Calculations on F on O's site next to interstitial H in monoclinic HfO2 (P21/c) (on the O site with 3 Hf neighbours at a mean 2.08 Å, net spin 1 μB at charge +1 and 0 μB at charge 0, in a metastable form at charge +1) with DD-r2SCAN (remark: one charge is never the lowest (negative U); one vibration describes it poorly; the host also self-traps holes; such barriers missed their lab check, and real ones can be far lower) yield a classical capture barrier from the configuration-coordinate curves (hole capture at charge 0) of 0.27 eV and a Marcus capture barrier (hole capture at charge 0) of 0.05 eV.